DFT results

An O self-interstitial in Ga<sub>2</sub>Si<sub>2</sub>O<sub>7</sub> in #14 was studied in r2SCAN with HSE06 band edges (remark: further charges may be stable), where its ε(2+/+) − E<sub>v</sub> equals 0.63 eV, its E<sub>c</sub> − ε(2+/+) equals 5.20 eV, its ε(+/0) − E<sub>v</sub> equals 1.48 eV, its donor ionization energy (+/0) equals 4.35 eV, its ε(0/2−) − E<sub>v</sub> equals 3.09 eV and its E<sub>c</sub> − ε(0/2−) equals 2.74 eV.
Within hybrid DFT (HSE06), the (010) surface of Gd<sub>2</sub>Ti<sub>2</sub>O<sub>7</sub> in #12 (outermost layer Gd, subsurface 2 O, from the bulk band edges) is found to have an ionization energy of 6.42 eV.
Within DFT (r2SCAN), the (11-1) surface of PbBiVO<sub>5</sub> in #12 (outermost layer Pb, subsurface O) is found to have a surface energy γ of 0.36 J/m^2.
Li on Sr's site in SrSnO3 in Cmcm was studied in r2SCAN with HSE06 band edges (remark: further charges may be stable), where its number of unpaired electrons (q = 0) equals 1 and its number of unpaired electrons (q = -1) equals 0.00.
Within r2SCAN+rVV10 with HSE06 band edges, a Sr vacancy in Sr<sub>3</sub>ScP<sub>3</sub> in #14 (4e site (0.31, 0.74, 0.79)) (remark: further charges may be stable) is found to have a ZPL position for electron capture by a center of charge -1 of 1.61 eV, a lattice relaxation energy for electron capture by the -1 charge state of 0.40 eV, an average phonon energy for electron capture in charge state -1 of 26 meV, a lower bound to the Huang-Rhys S factor for electron capture at a centre in charge state -1 of 15.5, a classical barrier for nonradiative electron capture in the -1 charge state of 0.93 eV and a vertical emission energy for radiative electron capture by the -1 state of 1.22 eV.
Within DFT (r2SCAN), the (100) surface of Remeika phase La<sub>3</sub>Rh<sub>4</sub>Sn<sub>13</sub> (outermost layer 2 Sn, subsurface 2 Sn and LaRh<sub>4</sub>) is found to have a work function Φ of 4.23 eV.
Within r2SCAN with HSE06 band edges, an In-on-Cu antisite defect in Cu<sub>2</sub>InBSe<sub>4</sub> in #82 (on the 2c site with fractional coordinates (0, 0.5, 0.25)) is found to have a spectral width of the emission at T = 300 K (h⁺ capture, initial q = +1) of 0.30 eV.
Within DFT (r2SCAN), substitutional N on the O site adjacent to an O vacancy in quartz-type GeO<sub>2</sub> (remark: N_O–v_O(-1) has rearranged away from the named sites) is found to have a binding energy (N<sub>O</sub><sup>-</sup> + V<sub>O</sub><sup>0</sup> ⇌ (N<sub>O</sub>-V<sub>O</sub>)<sup>-</sup>, energy cost of separating the pair) of 0.65 eV.
Within r2SCAN+rVV10 with HSE06 band edges, substitutional As on the Se site in monoclinic InSe (at the allowed chemical potentials that minimize its formation energy) is found to have a midgap formation energy of 0.78 eV.
The (101) surface of Gd2S3-type Y2O3 in Pnma (ending in Y over O, from the bulk band edges) was studied in DFT (r2SCAN), where its electron affinity (EA) equals 1.41 eV. Experimentally, Y2O3 (Ia-3) has an electron affinity of 1.84 eV.
Within r2SCAN+rVV10, the (111) surface of LaTe<sub>2</sub> in #129 (outermost layer La, subsurface Te) is found to have a perpendicular relaxation of the outermost lanthanum atoms away from the slab's central plane of -0.33 angstrom.
Substitutional Ba on the Cs site in CsNaTiO<sub>3</sub> in #63 was studied in DD-RSH-CAM (remark: further charges may be stable), where its ε(+/0) − E<sub>v</sub> equals 5.34 eV and its donor ionization energy (+/0) equals 1.85 eV.
Within r2SCAN+rVV10 with HSE06 band edges, substitutional Al on the Sn site in Sn<sub>2</sub>TeSe<sub>6</sub> in #12 (at the allowed chemical potentials that minimize its formation energy) is found to have a midgap formation energy of 0.21 eV.
The (100) surface of ZrSe<sub>3</sub> in #11 (outermost layer Se, subsurface Se and Zr) was studied in r2SCAN+rVV10, where its mean of the two principal surface stresses (tension positive) equals 0.1 N/m.
Ba on Hf's site next to Lu on Hf's site in monoclinic HfO2 in P21/c was studied in hybrid DFT (HSE06) (remark: the host may rearrange around Ba_Hf–Lu_Hf(-1)), where its ε(−/3−) − E<sub>v</sub> equals 1.89 eV and its E<sub>c</sub> − ε(−/3−) equals 3.80 eV.
Substitutional Al on the Ti site in LN-type ZnTiO<sub>3</sub> was studied in r2SCAN with HSE06 band edges (remark: further charges may be stable), where its ZPL position for electron capture by a center of charge 0 equals 3.93 eV, its lattice relaxation energy for electron capture by the 0 charge state equals 0.98 eV, its average phonon energy for electron capture in charge state 0 equals 56 meV, its lower bound to the Huang-Rhys S factor for electron capture at a centre in charge state 0 equals 17.4, its classical barrier for nonradiative electron capture in the 0 charge state equals 2.24 eV and its vertical emission energy for radiative electron capture by the 0 state equals 2.96 eV.